cobalt metal (Co) (space group P6_3/mmc), randomly distributed B interstitials, c = 6.2/100 per lattice site, FM starting guess | DFT-PBEsol (remark: many defects may have changed form on relaxing; not fully relaxed) | shortest distance from B to the nearest B 1.79 Å | shortest distance from B to the nearest Co 1.83 Å | shortest distance from Co to the nearest Co 2.17 Å